Simulation summary

* vanadium boride (VB₃) (R3̄m), neutral B self-interstitial, 32-atom simulation cell, V-rich chemical potentials: r2SCAN meta-GGA formation energy 3.14 eV